Formula & Space group & Case & Theory & Calculated electronic band gap [eV] \\
\hline
FeSb$_{2}$O$_{6}$ & P4$_{2}$/mnm, tetragonal & - & PBEsol & 0.00 \\
ScGa2AlO6 & C2/c & (001) surface, 7.7 Å film & HSE06 & 4.12 \\
SrIr$_{2}$O$_{6}$ & P$\bar{3}$1m, trigonal & - & HSE06 & 0.00 \\
La$_{4}$YAu$_{5}$ & P4/mmm, tetragonal & - & TM & 0.00 \\